First-principles data

In the lab, GaSe (phase not stated) shows an ionisation energy of 5.4 eV.
Q: What does rev-vdW-DF2 give for a 2D form of β-gallium monoselenide (2 layers)?
A: The ionisation energy is 5.69 eV.